Sn-substituted CoSi₂(111) (Si-terminated, one Si → Sn, site depth 1.5 Å) / RPBE on rescaled rev-vdW-DF2 geometries (remark: the same calculation in rev-vdW-DF2 missed its lab check on pure metals; the thin clean slab is slightly more stable with its upper planes slid; metastable, as the impurity lies lower away from the site) / substitutional energy of Sn at the Si site (reference states: crystalline α-Sn and Si) 1.90 eV / E_seg (vs. equivalent site 6.1 Å deep, negative when this site is preferred) 0.10 eV
Ni in place of one Si atom 3.5 Å below the Ni-terminated δ-Ni2Si(100) surface, shortest axis b, longest axis c / RPBE on rescaled rev-vdW-DF2 geometries (remark: the same calculation in rev-vdW-DF2 missed its lab check on pure metals; the clean slab may be magnetic) / substitutional formation energy referenced to ferromagnetic solid Ni and to solid Si 1.73 eV
oxygen incorporated substitutionally at one site in the highest atomic plane of the stepped rhodium (211) surface, O moves off-site on relaxation / r²SCAN+rVV10 on rescaled rev-vdW-DF2 geometries (remark: the same calculation in rev-vdW-DF2 missed its lab check on pure metals; the slab may have a lower magnetic state) / substitutional formation energy E_f (μ_O from gaseous H₂O minus H₂, μ_Rh from bulk solid Rh) 0.55 eV / E_seg (vs. equivalent site 4.5 Å deep, negative when this site is preferred) -3.08 eV
Cl in place of one Mo atom 4.6 Å below the Mo(100) surface / RPBE on rescaled rev-vdW-DF2 geometries (remark: the same calculation in rev-vdW-DF2 missed its lab check on pure metals) / incorporation energy of Cl in place of Mo (Cl supplied by gaseous HCl minus ½ H₂, displaced atom going to crystalline Mo) 4.69 eV
Ga-substituted NiSi₂(111) (Si-terminated, one Si → Ga, site depth 4.6 Å) / rev-vdW-DF2 (remark: this method missed its lab check on pure metals) / ΔE_sub (Ga from GaH₃(g) − 3/2 H₂(g), Si to Si(s)) -1.72 eV
substitutional Ru on the Ta site in amorphous Ta₄N₅, averaged over the different sites / PBEsol on r²SCAN geometries (remark: not checked against measurements; a learned potential made the glass) / E_sub (vs. bulk Ru and bulk Ta) 2.36 eV
single Zn_Ir defect on a site 0.7 Å under the stepped (211) surface of Ir / BEEF-vdW on rescaled rev-vdW-DF2 geometries (remark: the same calculation in rev-vdW-DF2 missed its lab check on pure metals) / Zn_Ir defect formation energy with chemical potentials from solid Zn and solid Ir -0.90 eV / E_seg (vs. equivalent site 4.6 Å deep, negative when this site is preferred) -0.98 eV
one nickel atom incorporated on the iridium sublattice of IrSi at 3.5 Å below the silicon-terminated (011) face, shortest axis b, longest axis c / RPBE on rescaled rev-vdW-DF2 geometries (remark: the same calculation in rev-vdW-DF2 missed its lab check on pure metals) / substitutional formation energy referenced to ferromagnetic solid Ni and to solid Ir 0.05 eV
one germanium atom incorporated on the niobium sublattice of NbSi₂ at 0.7 Å below the silicon-terminated (101̄2) face, Ge moves off-site on relaxation / rev-vdW-DF2 (remark: this method missed its lab check on pure metals; a host atom moved far off its site) / Ge_Nb defect formation energy with chemical potentials from solid Ge and solid Nb 1.87 eV / E_seg (vs. equivalent site 4.1 Å deep, negative when this site is preferred) -2.41 eV
substitutional P on one Al site 4.7 Å below the Al-terminated θ-CuAl₂(001) surface / RPBE on rescaled rev-vdW-DF2 geometries (remark: the same calculation in rev-vdW-DF2 missed its lab check on pure metals) / ΔE_sub (P from PH₃(g) − 3/2 H₂(g), Al to Al(s)) 0.80 eV
Pt in place of one Al atom 4.0 Å below the Al-terminated Al3Ti(110) surface, Pt relaxes off the site / rev-vdW-DF2 (remark: this method missed its lab check on pure metals) / Pt_Al defect formation energy with chemical potentials from solid Pt and solid Al -0.05 eV
single Si-for-Ru substitution 4.2 Å under the mixed Al–Ru termination of RuAl(110) / r²SCAN+rVV10 on rescaled rev-vdW-DF2 geometries (remark: the same calculation in rev-vdW-DF2 missed its lab check on pure metals; the slab may have a lower magnetic state) / Si_Ru defect formation energy with chemical potentials from solid Si and solid Ru 0.71 eV
Pt in place of one Ta atom 4.2 Å below the Si-terminated TaSi2(10-12) surface / RPBE on rescaled rev-vdW-DF2 geometries (remark: the same calculation in rev-vdW-DF2 missed its lab check on pure metals) / Pt_Ta defect formation energy with chemical potentials from solid Pt and solid Ta 1.60 eV
substitutional Ga impurity at a lattice site 4.2 Å beneath the (0001) surface of Ru / BEEF-vdW on rescaled rev-vdW-DF2 geometries (remark: the same calculation in rev-vdW-DF2 missed its lab check on pure metals) / ΔE_sub (Ga from GaH₃(g) − 3/2 H₂(g), Ru to Ru(s)) -1.42 eV
Mo in place of one Si atom in the top plane of the Ni/Si-terminated NiSi(111) surface, axes b < a < c / BEEF-vdW on rescaled rev-vdW-DF2 geometries (remark: the same calculation in rev-vdW-DF2 missed its lab check on pure metals; run without spin, though it may be magnetic; a whole plane shifted sideways, so it may depend on the slab's size; metastable, as a structure with a displaced host atom lies lower) / Mo_Si defect formation energy with chemical potentials from solid Mo and solid Si 2.01 eV / E_seg (vs. equivalent site 4.9 Å deep, negative when this site is preferred) -0.46 eV
In_Ru in RuSi(110) (CsCl type, Ru/Si termination, depth 0.2 Å), In moves off-site on relaxation / r²SCAN+rVV10 on rescaled rev-vdW-DF2 geometries (remark: the same calculation in rev-vdW-DF2 missed its lab check on pure metals) / ΔE_sub (In from InH₃(g) − 3/2 H₂(g), Ru to Ru(s)) -0.78 eV / E_seg (vs. equivalent site 4.2 Å deep, negative when this site is preferred) -3.54 eV
O in place of one Si atom 5.4 Å below the Si-terminated C49-TiSi2(021) surface, axes a < c < b / rev-vdW-DF2 (remark: this method missed its lab check on pure metals; the real surface would probably be partly covered by its own adatoms) / substitutional formation energy E_f (μ_O from gaseous H₂O minus H₂, μ_Si from bulk solid Si) 1.51 eV
F in place of one Pd atom 4.5 Å below the Pd(111) surface / rev-vdW-DF2 (remark: this method missed its lab check on pure metals) / incorporation energy of F in place of Pd (F supplied by gaseous HF minus ½ H₂, displaced atom going to crystalline Pd) 2.70 eV
B in place of one N atom in the top plane of the TiN(100) surface / RPBE on rescaled rev-vdW-DF2 geometries (remark: the same calculation in rev-vdW-DF2 missed its lab check on pure metals) / substitution energy (B taken from gaseous BH3 minus 3/2 H2, N returned to gaseous NH3 minus 3/2 H2) 0.40 eV / E_seg (vs. equivalent site 4.3 Å deep, negative when this site is preferred) 0.10 eV
single Br-for-Al substitution 2.2 Å under the mixed Al–Ir termination of IrAl(110) / BEEF-vdW on rescaled rev-vdW-DF2 geometries (remark: the same calculation in rev-vdW-DF2 missed its lab check on pure metals) / incorporation energy of Br in place of Al (Br supplied by gaseous HBr minus ½ H₂, displaced atom going to crystalline Al) 6.42 eV / E_seg (vs. equivalent site 4.4 Å deep, negative when this site is preferred) -0.86 eV
Mo in place of one Co atom 2.1 Å below the Al/Co-terminated CoAl(110) surface / rev-vdW-DF2 (remark: this method missed its lab check on pure metals) / substitution energy ΔE_sub (Mo source: solid Mo, Co sink: bulk ferromagnetic Co) 1.69 eV / E_seg (vs. equivalent site 4.1 Å deep, negative when this site is preferred) -0.71 eV
single W-for-Si substitution 4.4 Å under the mixed Co–Si termination of CoSi(100) / rev-vdW-DF2 (remark: this method missed its lab check on pure metals; the clean slab may be magnetic) / W_Si defect formation energy with chemical potentials from solid W and solid Si 2.09 eV
one nitrogen atom substituting for silicon in the uppermost plane of the silicon-terminated (112) face of tetragonal WSi₂, N moves off-site on relaxation / BEEF-vdW on rescaled rev-vdW-DF2 geometries (remark: the same calculation in rev-vdW-DF2 missed its lab check on pure metals) / ΔE_sub (N from NH₃(g) − 3/2 H₂(g), Si to Si(s)) 1.33 eV / E_seg (vs. equivalent site 4.4 Å deep, negative when this site is preferred) -2.90 eV
substitutional Nb on the Ta site in amorphous Ta₃₆Si₁₄N₅₀, averaged over the different sites / RPBE on r²SCAN geometries (remark: not checked against measurements; a learned potential made the glass; only 1 site gave a value) / E_sub (vs. bulk Nb and bulk Ta) 0.01 eV
Ir on Ta's site in amorphous TaN, mean over sites / PBEsol on r²SCAN geometries (remark: not checked against measurements; a learned potential made the glass) / E_sub (vs. bulk Ir and bulk Ta) 2.83 eV
substitutional Ag on the W site in amorphous Ta₄₀W₃₅Si₂₅, averaged over the different sites / PBEsol on r²SCAN geometries (remark: not checked against measurements; a learned potential made the glass; only 2 sites gave a value) / E_sub (vs. bulk Ag and bulk W) 0.97 eV
substitutional S impurity at a lattice site 2.5 Å beneath the (110) surface of Cu / RPBE on rescaled rev-vdW-DF2 geometries (remark: the same calculation in rev-vdW-DF2 missed its lab check on pure metals) / substitutional formation energy E_f (μ_S from gaseous H₂S minus H₂, μ_Cu from bulk solid Cu) 1.08 eV / E_seg (vs. equivalent site 3.7 Å deep, negative when this site is preferred) -0.05 eV
Mg substituting for one Ti atom at a depth of 1.3 Å in Al-terminated γ-TiAl(110), Miller indices refer to the four-atom cell / RPBE on rescaled rev-vdW-DF2 geometries (remark: the same calculation in rev-vdW-DF2 missed its lab check on pure metals) / Mg_Ti defect formation energy with chemical potentials from solid Mg and solid Ti 0.68 eV / E_seg (vs. equivalent site 4.2 Å deep, negative when this site is preferred) -0.13 eV
Ti in place of one Sc atom 4.8 Å below the Sc-terminated ScSi(010) surface, axes c < a < b / r²SCAN+rVV10 on rescaled rev-vdW-DF2 geometries (remark: the same calculation in rev-vdW-DF2 missed its lab check on pure metals) / Ti_Sc defect formation energy with chemical potentials from solid Ti and solid Sc 0.51 eV
single P-for-Si substitution 2.6 Å under the mixed Si–Ti termination of Ti₅Si₃(0001) / BEEF-vdW on rescaled rev-vdW-DF2 geometries (remark: the same calculation in rev-vdW-DF2 missed its lab check on pure metals) / ΔE_sub (P from PH₃(g) − 3/2 H₂(g), Si to Si(s)) -1.11 eV / E_seg (vs. equivalent site 5.1 Å deep, negative when this site is preferred) 0.01 eV
Ge substituting for one Al atom in the outermost atomic layer of Al-terminated NiAl(100) / RPBE on rescaled rev-vdW-DF2 geometries (remark: the same calculation in rev-vdW-DF2 missed its lab check on pure metals; the clean slab may be magnetic) / Ge_Al defect formation energy with chemical potentials from solid Ge and solid Al 0.07 eV
Zn in place of one Rh atom 3.3 Å below the Si-terminated MnP-type RhSi(011) surface, axes b < a < c / rev-vdW-DF2 (remark: this method missed its lab check on pure metals) / Zn_Rh defect formation energy with chemical potentials from solid Zn and solid Rh 1.82 eV